Simulation summary

compound	system	method	remark	decadic logarithm of the uptake rate ratio r(Cu(111))/r(SiO2) at 150 °C	decadic logarithm of the uptake rate ratio r(Cu(111))/r(SiO2) at 250 °C	decadic logarithm of the uptake rate ratio r(Cu(111))/r(SiO2) at 350 °C
pristine Cu(111) compared to a-SiO2 with a surface OH density of 4.1 per nm²	initial uptake of tetrakis(dimethylamido)hafnium after the inhibitor butylphosphonic acid (100 Pa; a full layer wherever it stays), precursor at 10 Pa	transition-state theory on r²SCAN+rVV10 (no better than guessing on published processes)	this method missed its lab check on sticking probabilities; first steps on ideal surfaces, not a film's selectivity; one patch of a glass that a learned potential made; the slab has a lower form; this approach missed its lab check on selectivity; uptake on Cu(111) may be too low; uptake on SiO2 is rough	-33.4	-27.1	-22.8